F at the O position (F(O)) (next to 1 Sc and 2 V) in O8 Sc2 V3 [C2/m, #12] (site fraction 1/16) was studied in r2SCAN, where its near-E_F spin polarization equals 99.60 %, its net spin magnetic moment per cell equals 11 Bohr magnetons and its largest atomic spin magnetic moment equals 1.563 Bohr magnetons. Within HSE06, Ni3In [Pm-3m] (remark: doubtful: the average over energy may be far from the value at the Fermi level itself, and can even change the other way) is found to have a near-E_F spin polarization of -14.07 %. the (110) Heusler FeCo₂Ga surface (thickness t = 8.0 Å) was studied in PBEsol (remark: doubtful), where its near-E_F spin polarization equals -25.87 %. Within LDA, the (010) Al4 Co1 Cu2 surface [Cm, #8] (thickness t = 4.1 Å) (remark: doubtful) is found to have a near-E_F spin polarization of -27.70 %.